{"compound": "Ti2GeO5", "space_group": "P4/nmm", "method": "r²SCAN+U", "calculated E_gap [eV]": 2.2}
{"compound": "Sr3La2Sb4", "space_group": "P41212", "method": "HSE06", "calculated E_gap [eV]": 0.9}
{"compound": "RuSr2O5", "space_group": "P4/nmm", "method": "r2SCAN", "calculated E_gap [eV]": 0.0}
{"compound": "FeCo2CuO5", "space_group": "P2_1/m", "method": "r²SCAN+U", "calculated E_gap [eV]": 0.8}
{"compound": "Pt2Co4Ba", "space_group": "P-3", "method": "r2SCAN", "calculated E_gap [eV]": 0.0}
{"compound": "CaAlO2", "space_group": "I41/a", "method": "r2SCAN", "calculated E_gap [eV]": 2.5}
{"compound": "PtBa2SiO6", "space_group": "P4_1", "method": "r2SCAN", "calculated E_gap [eV]": 2.6}
{"compound": "sodium tetratungstate", "space_group": "P-1", "method": "G0W0 with spin-orbit coupling", "calculated E_gap [eV]": 4.8}
{"compound": "CrPoI", "space_group": "P-3m1", "method": "HSE06", "calculated E_gap [eV]": 0.9}
{"compound": "TiFe3N4", "space_group": "I-42m", "method": "r2SCAN", "calculated E_gap [eV]": 0.0}
{"compound": "RuNbS4", "space_group": "C2/m", "method": "r2SCAN", "calculated E_gap [eV]": 0.5}
{"compound": "Be4MgCaP4", "space_group": "P-3m1", "method": "r²SCANh", "calculated E_gap [eV]": 1.4}